DFT results

AM05 predicts that Pd7Ge (space group Fm-3m, #225) has a volume of 14 Å3/atom.

r2SCAN gives Ni2In-type Mn2Sn (space group P63/mmc, #194) (magnetic ordering: ferromagnetic) a density of states within about 0.4 eV of the Fermi energy of 0.618 states/eV per atom, a spin polarization P close to the Fermi level of -50.54 % and a highest spin magnetic moment among all atomic sites of 3.525 Bohr magnetons.

HSE06 gives SrZrTeO6 (space group P312, #149) a volume of 15 Å3/atom.

HSE06 gives ZnY2SiN4 (space group I-42m, #121) (keeping the ZnY2GeN4 lattice) a theoretical Eg (direct) of 2.616 eV.

MACE-MPA-0 (machine-learned potential) gives VTa3C3Si (space group R3m, #160) a bulk modulus B0 of 209 GPa.

PBEsol predicts that CdZn3S4 (space group I-42m, #121) has an elastic stiffness coefficient c33 of 96.07 GPa, an elastic stiffness coefficient c44 of 40.50 GPa, an isotropic Poisson ratio (VRH) of 0.327, a longitudinal sound velocity vl (polycrystalline) of 5.040 km/s, a vt (polycrystal) of 2.553 km/s and a θD from the mean sound velocity of 311.4 K.

sX-LDA gives Zr3TiSe8 (space group Cmmm) (+3% uniaxial strain along [010], other dimensions held) a theoretical Eg (direct) of 0.349 eV.

PBEsol predicts that MgAg2GeSe4 (space group I-42m, #121) has an E_f of -0.4 eV/atom.

HSE06 gives CdSn2Zn3O6 (space group P4mm) a theoretical band gap of 0.6 eV.

r2SCAN gives Na2BrI (space group R-3m) a vt (polycrystal) of 1.827 km/s and a θD from the mean sound velocity of 194.3 K.

r2SCAN predicts that CaCuAuSn2 (space group P-1, #2) has a volume of 23 Å3/atom.

LC-ωPBE predicts that Cu2MnSiSSe3 (space group Cm, #8) has a highest spin magnetic moment among all atomic sites of 4.482 Bohr magnetons and a median of the optical transition energies of 11.57 eV.